Simulation summary

interstitial hydrogen near the 4H-SiC(1-100)/SiO2 interface, depth of 1.8 Å in amorphous SiO2 from interface 1, 1 O neighbor(s) in charge state +1, 1 O neighbor(s) in charge state -1 | HSE06 hybrid DFT (remark: one site in one model; the H stays a proton, with its electrons on the stack's own atoms; this method missed its lab check) | ε(0/-1) − E_VBM, a-SiO2: 3.81 eV | E_CBM(a-SiO2) − ε(0/-1): 3.66 eV
near-interfacial oxygen vacancy in the SiO2/Si(110) system, d = 0.2 Å from interface 1 into a-SiO2, local coordination 2 × Si | HSE06 hybrid DFT (remark: one site in one model; one charge is only metastable; not converged with the cell's size; this method missed its lab check) | ε(+2/0) − E_VBM, a-SiO2: 2.68 eV | E_CBM(a-SiO2) − ε(+2/0): 4.79 eV
interstitial O near the interface of orthorhombic HfO2(100) on amorphous SiO2, 1.3 Å into the amorphous SiO2 from interface 1, bonded to 1 O + 1 Si at charge 0, bonded to 1 Hf + 1 Si at charge -2 | HSE06 hybrid DFT (remark: one site in one model; a metastable level; this method missed its lab check) | ε(-1/-2) − E_VBM, a-SiO2: 2.08 eV | E_CBM(a-SiO2) − ε(-1/-2): 5.40 eV